DFT results

When SiNF (space group Pca21) is calculated with optB86b-vdW, the calculated difference between the minimum direct gap and the fundamental band gap of the freestanding monolayer is 0.00 eV, the depth of the highest occupied state below the vacuum level in an isolated layer is 8.46 eV, the work function difference ΔΦ between the two faces of a free-standing layer is 0.00 eV, the calculated Eg(monolayer) − Eg(bulk) is 0.16 eV and the net magnetic moment per unit area of a freestanding monolayer is 0 μB per nm².